First-principles data

crystal	symmetry	case	method	band gap of the bands used, in HSE06 [eV]
orthorhombic ordered Cd$_{0.25}$Zn$_{0.75}$S	Pmn2$_1$	temperature: 600, bands: hse06, carriers: holes, doping: 19	r²SCAN's bands fitted to HSE06's (without spin-orbit coupling)	2.96
Mg4GeSi	R-3m	temperature: 300, bands: hse06, carriers: holes, doping: 19	r²SCAN's bands fitted to HSE06's (without spin-orbit coupling)	0.52
tetragonal AgHg$_2$AlTe$_4$	I-42m	temperature: 300, bands: hse06, carriers: electrons, doping: 19	r²SCAN's bands fitted to HSE06's (without spin-orbit coupling)	0.92
orthorhombic Bi$_2$SeS$_2$	Pnma	temperature: 600, bands: hse06, carriers: electrons, doping: 19	r²SCAN's bands fitted to HSE06's (without spin-orbit coupling)	1.64
rhombohedral SrBi$_2$Te$_4$	R-3m	temperature: 600, bands: hse06, carriers: electrons, doping: 19	r²SCAN's bands fitted to HSE06's (without spin-orbit coupling)	1.00
HgCd4Te5	R3m	temperature: 600, bands: hse06, carriers: holes, doping: 19	r²SCAN's bands fitted to HSE06's (without spin-orbit coupling)	1.05
monoclinic Cu$_2$Ga$_2$SeS$_3$	C2	temperature: 900, bands: hse06, carriers: holes, doping: 19	r²SCAN's bands fitted to HSE06's (without spin-orbit coupling)	1.94
rhombohedral ZnInAsS	R3m	temperature: 600, bands: hse06, carriers: holes, doping: 19	r²SCAN's bands fitted to HSE06's (without spin-orbit coupling)	0.90
ZnBeO2	I-42d	temperature: 300, bands: hse06, carriers: electrons, doping: 19	r²SCAN's bands fitted to HSE06's (without spin-orbit coupling)	4.60
hexagonal Sr$_3$AsP$_2$	P-62m	temperature: 600, bands: hse06, carriers: holes, doping: 19	r²SCAN's bands fitted to HSE06's (without spin-orbit coupling)	1.07
tetragonal Ba$_2$InO$_3$I	P4/nmm	temperature: 600, bands: hse06, carriers: holes, doping: 19	r²SCAN's bands fitted to HSE06's (without spin-orbit coupling)	2.92